Calculated properties

crystal, method, remark, result, experiment
monolayer MoSSe (Se side down)/CoSi2 (110) interface, r2SCAN+rVV10 with HSE06 band edges, "this method failed a lab check: a barrier's change between two contacts, against spectra", n-type barrier height 0.820 eV; p-type barrier height 1.13 eV, -
OsAs2 (101) contacted by Al (100), r2SCAN+rVV10 with HSE06 band edges, this method failed a lab check: a barrier's change between two metals on one substrate, n-type barrier height 0.575 eV; p-type barrier height 0.679 eV, -
ZrO2 (001) (baddeleyite structure) covered by Cu (001), r2SCAN+rVV10 with HSE06 band edges, -, n-type barrier height 1.18 eV, "Cu on ZrO2: Schottky barrier for electrons = 3.25 eV (ALD film on (100) Si, internal photoemission)"
Al3Sc(111) on Al2O3(01−12) (corundum structure), r2SCAN+rVV10 with HSE06 band edges, -, n-type barrier height 3.38 eV, -
monolayer ZrSe2/NbS2 interface, r2SCAN+rVV10 with HSE06 band edges, "this method failed a lab check: a barrier's change between two contacts, against spectra", n-type barrier height 1.03 eV; p-type barrier height 0.0142 eV, -
LiF (001) (rock salt type) covered by Ta (110), r2SCAN+rVV10 with HSE06 band edges, -, n-type barrier height 4.87 eV, -
GeSe (100) contacted by Re (10-10), r2SCAN+rVV10 with HSE06 band edges, this method failed a lab check: a barrier's change between two metals on one substrate, n-type barrier height 0.462 eV; p-type barrier height 0.870 eV, -
"LiCl (100) contacted by ZrS (001), coincidence cell 2", r2SCAN+rVV10 with HSE06 band edges, this method failed a lab check: a barrier's change between two metals on one substrate, n-type barrier height 3.17 eV; p-type barrier height 4.73 eV, -
Re contact on AlGaAs2 (110), r2SCAN with HSE06 band edges, this method failed a lab check: a barrier's change between two contacts on one III–V crystal; this method failed a lab check: a barrier's change between two nitrides or other such compounds on Si or Ge, n-type barrier height 0.606 eV; p-type barrier height 1.13 eV, -
KAlF4 (001) contacted by Ta2Si (101), r2SCAN+rVV10 with HSE06 band edges, this method failed a lab check: a barrier's change between two metals on one substrate, n-type barrier height 1.56 eV; p-type barrier height 8.14 eV, -
CaNb2O4 (010) contacted by NbP (101), r2SCAN+rVV10 with HSE06 band edges, this method failed a lab check: a barrier's change between two metals on one substrate, n-type barrier height 2.06 eV; p-type barrier height 0.0331 eV, -
"LiO (11-20) contacted by Ag (111), coincidence cell 3", r2SCAN+rVV10 with HSE06 band edges, this method failed a lab check: a barrier's change between two metals on one substrate, n-type barrier height 1.51 eV; p-type barrier height 2.85 eV, -
"Fm-3m Cu(110) on R3m InSe(0001), fit 2", r2SCAN+rVV10 with HSE06 band edges, this method failed a lab check: a barrier's change between two metals on one substrate, n-type barrier height -0.223 eV; p-type barrier height 1.35 eV, -
Si3Ge (110) [diamond structure (100)] contacted by NbP (001), r2SCAN+rVV10 with HSE06 band edges, this method failed a lab check: a barrier's change between two metals on one substrate, n-type barrier height 0.406 eV; p-type barrier height 0.419 eV, -
monolayer PtSe2/Ir (110) interface, r2SCAN+rVV10 with HSE06 band edges, "the sheet didn't stay whole; this method failed a lab check: a barrier's change between two contacts, against spectra", n-type barrier height 1.06 eV; p-type barrier height 0.678 eV, -
Zr3GeO8 (001) contacted by Zr (10-10), r2SCAN+rVV10 with HSE06 band edges, this method failed a lab check: a barrier's change between two metals on one substrate, n-type barrier height 1.35 eV; p-type barrier height 4.36 eV, -
IrO2 on InGaP2(001), r2SCAN with HSE06 band edges, this method failed a lab check: a barrier's change between two contacts on one III–V crystal; this method failed a lab check: a barrier's change between two nitrides or other such compounds on Si or Ge, n-type barrier height 0.956 eV; p-type barrier height 0.778 eV, -
La3TaO7 (001) contacted by CoSi (110), r2SCAN+rVV10 with HSE06 band edges, this method failed a lab check: a barrier's change between two metals on one substrate, n-type barrier height 1.80 eV; p-type barrier height 3.12 eV, -
CdTe (110) contacted by Gd2BiO2 (001), r2SCAN+rVV10 with HSE06 band edges, this method failed a lab check: a barrier's change between two metals on one substrate; 4f levels left out, n-type barrier height 0.651 eV; p-type barrier height 0.640 eV, -
P6/mmm LaZn5(10-10) on Pnma LaScO3(100), r2SCAN+rVV10 with HSE06 band edges, this method failed a lab check: a barrier's change between two metals on one substrate, n-type barrier height 2.14 eV; p-type barrier height 3.70 eV, -
Ta2O5 (111) (B-type pentoxide type) covered by Bi (0001), r2SCAN+rVV10 with HSE06 band edges, -, n-type barrier height 0.963 eV, -
SrAs (10-10) contacted by Ta2GaC (0001), r2SCAN+rVV10 with HSE06 band edges, this method failed a lab check: a barrier's change between two metals on one substrate, n-type barrier height -0.0930 eV; p-type barrier height 0.664 eV, -
ZnWO4 (010) (wolframite type) covered by Pd (001), r2SCAN+rVV10 with HSE06 band edges, -, n-type barrier height 1.13 eV, -
LaCuOS (001) contacted by Cs (100), r2SCAN+rVV10 with HSE06 band edges, this method failed a lab check: a barrier's change between two metals on one substrate, n-type barrier height 1.19 eV; p-type barrier height 1.66 eV, -
Im-3m Na(100) on I-42d AgGaS2(101), r2SCAN+rVV10 with HSE06 band edges, this method failed a lab check: a barrier's change between two metals on one substrate, n-type barrier height -0.00102 eV; p-type barrier height 2.27 eV, -
Fm-3m Al(111) on P-31m CdAs2O6(10-12), r2SCAN+rVV10 with HSE06 band edges, this method failed a lab check: a barrier's change between two metals on one substrate, n-type barrier height 0.00190 eV; p-type barrier height 4.22 eV, -
P63/mmc Mg(0001) on Fm-3m NaF(100), r2SCAN+rVV10 with HSE06 band edges, this method failed a lab check: a barrier's change between two metals on one substrate, n-type barrier height 2.27 eV; p-type barrier height 6.57 eV, -
InSb (110) contacted by HoTl (110), r2SCAN+rVV10 with HSE06 band edges, this method failed a lab check: a barrier's change between two metals on one substrate; 4f levels left out, n-type barrier height -0.362 eV; p-type barrier height 0.450 eV, -
KInTe2 (100) contacted by TiAl (101), r2SCAN+rVV10 with HSE06 band edges, this method failed a lab check: a barrier's change between two metals on one substrate, n-type barrier height -0.0526 eV; p-type barrier height 1.66 eV, -
NiGe contact on InAlAs2 (110), r2SCAN with HSE06 band edges, this method failed a lab check: a barrier's change between two contacts on one III–V crystal; this method failed a lab check: a barrier's change between two nitrides or other such compounds on Si or Ge, n-type barrier height 0.520 eV; p-type barrier height 0.840 eV, -
NdNbO4 (010) contacted by Cu (111), r2SCAN+rVV10 with HSE06 band edges, this method failed a lab check: a barrier's change between two metals on one substrate; 4f levels left out, n-type barrier height 0.958 eV; p-type barrier height 4.23 eV, -
P4/mmm TiAlN2(001) [rock salt (100)] on P41212 TeO2(101), r2SCAN+rVV10 with HSE06 band edges, this method failed a lab check: a barrier's change between two metals on one substrate, n-type barrier height 0.727 eV; p-type barrier height 3.40 eV, -